Calculated properties

- Ca₆Si₂O (Fm3̄m): SevenNet-l3i5 (machine-learned potential) (remark: without LO-TO splitting) maximum zone-center phonon frequency (no LO-TO splitting) 310 cm-1
- niobium iron arsenide NbFeAs (F4̄3m): r²SCAN lowest q = 0 optical phonon frequency ν_opt (minus sign if imaginary) 231.3 cm-1, directionally averaged lattice thermal conductivity κL at 300 K 40.19 W m⁻¹ K⁻¹, lattice thermal conductivity (κxx + κyy + κzz)/3 at 300 K with one isotope per element 40.41 W m⁻¹ K⁻¹
- Cs₂Cd₂SSe₂ (C2/m): PBEsol (remark: without LO-TO splitting) maximum zone-center phonon frequency (no LO-TO splitting) 335 cm-1
- cesium rubidium calcium fluoride CsRbCaF₄ (I4mm): r²SCAN me* 0.51 m_0